We ran r2SCAN on Rh4ZrCa2As3 in P-4m2, tetragonal and found that its ⟨q_Bader⟩(Ca) is 1.40 e, its ⟨q_Bader⟩(Zr) is 1.53 e, its ⟨q_Bader⟩(Rh) is -0.70 e and its ⟨q_Bader⟩(As) is -0.52 e. We ran r2SCAN on Ca5C4S in Cm, monoclinic and found that its ⟨q_Bader⟩(C) is -0.98 e and its ⟨q_Bader⟩(S) is -1.60 e. When Rb2SiF6 in Fm-3m is calculated with r2SCAN, the ⟨q_Bader⟩(Rb) is 0.93 e, the ⟨q_Bader⟩(Si) is 3.41 e and the ⟨q_Bader⟩(F) is -0.88 e. We ran r2SCAN on BaNiNpS3 in Cmcm and found that its ⟨q_Bader⟩(Ba) is 1.46 e, its ⟨q_Bader⟩(Ni) is 0.27 e, its ⟨q_Bader⟩(Np) is 1.88 e and its ⟨q_Bader⟩(S) is -1.20 e. When Am3O4Br in Cmcm is calculated with r2SCAN, the ⟨q_Bader⟩(Am) is 2.01 e, the ⟨q_Bader⟩(O) is -1.32 e and the ⟨q_Bader⟩(Br) is -0.78 e. When Ti6O2N in P-31m, trigonal is calculated with r2SCAN, the ⟨q_Bader⟩(Ti) is 0.83 e, the ⟨q_Bader⟩(O) is -1.50 e and the ⟨q_Bader⟩(N) is -1.98 e. When Sc3BiSb2 in C2/c is calculated with r2SCAN+rVV10, the ⟨q_Bader⟩(Sc) is 1.57 e, the ⟨q_Bader⟩(Bi) is -1.48 e and the ⟨q_Bader⟩(Sb) is -1.61 e. We ran r2SCAN+rVV10 on Pu3BrCl7 in P3m1 and found that its ⟨q_Bader⟩(Pu) is 1.88 e, its ⟨q_Bader⟩(Br) is -0.67 e and its ⟨q_Bader⟩(Cl) is -0.71 e. We ran r2SCAN on Sc2La3Ge3 in P63/mcm, hexagonal and found that its ⟨q_Bader⟩(La) is 1.15 e, its ⟨q_Bader⟩(Sc) is 1.36 e and its ⟨q_Bader⟩(Ge) is -2.01 e. We ran r2SCAN+rVV10 on AlS in R-3m, rhombohedral and found that its ⟨q_Bader⟩(S) is -1.58 e. We ran r2SCAN on Mo5W4Ta in P4/mmm, tetragonal and found that its ⟨q_Bader⟩(Ta) is 0.63 e, its ⟨q_Bader⟩(W) is -0.07 e and its ⟨q_Bader⟩(Mo) is -0.07 e. When CaYGa2 in P4/mmm is calculated with r2SCAN, the ⟨q_Bader⟩(Ca) is 1.30 e, the ⟨q_Bader⟩(Y) is 1.46 e and the ⟨q_Bader⟩(Ga) is -1.38 e.